1. MoPt2-type VNi$_{2}$(100) slab, 5.0 Å slab: DFT-LDA (remark: doubtful: it includes the strain energy of another functional's geometry) surface energy 3.26 J/m2
2. cobalt nickel silicide (CoNiSi$_{4}$) [R-3m], (11-20)-oriented surface, 3.8 Å slab: DFT (PBEsol) surface energy 1.73 J/m2